As on Si's site near the interface of SiO2 on Si(001) (model 3), 4-coordinated site (all O) in amorphous SiO₂, 1.6 Å away from interface 2 by HSE06 (remark: one site in one model; not converged with the cell's size; this method missed its lab check; includes rebonding) → ε_vert(+1→0) − EV(Si) 1.09 eV, Franck-Condon relaxation energy in charge state 0 after the vertical transition from +1 0.56 eV, ε_vert(0→+1) − EV(Si) -0.10 eV, Franck-Condon relaxation energy in charge state +1 after the vertical transition from 0 0.62 eV, ΔQ between the relaxed geometries of charge states +1 and 0 9.5 amu^½ Å